[LDA] TiNbAl6 in P4/mmm: density of states at the Fermi energy = 0.284 states/eV per atom
[PET-OMat-S+D3(BJ) (machine-learned potential)] LaMg4NaP4 in P2/m: volume = 21.5 Å^3/atom
[vdW-DF-C09] Cu2In2S3Se in C2, on the lattice of Cu2Ga2S3Se: calculated electronic band gap = 0.45 eV; vs experiment: CuInS1.5Se0.5 (alloy, I-42d): band gap = 1.3 eV (film, spray pyrolysis)
[PET-OMat-S (machine-learned potential)] Cu2Pt2Co in R3m: volume = 13.4 Å^3/atom
[LDA] Sn3ZrS8, sheet: directionally averaged hole effective mass (harmonic mean) = 0.354 m_0
[PET-MAD-S 1.6 (machine-learned potential)] Cu3PBi in Pmm2 (remark: doubtful: it relaxed to a cell whose proportions differ from the given one's by over 8%): incompressibility = 73 GPa
[PBEsol] rock-salt scandium nitride, +4.5% biaxial strain in the (001) plane, other dimensions held: average DOS within approximately ±0.2 eV of the Fermi level = 0.023 states/eV per atom, strain energy = 63.02 meV atom⁻¹, average in-plane normal stress (+ tensile, − compressive) = 17.97 GPa
[PET-OMat-S (machine-learned potential)] bismuth antimonide in R3m, +3% biaxial strain in the (11-20) plane: volume = 35.7 Å^3/atom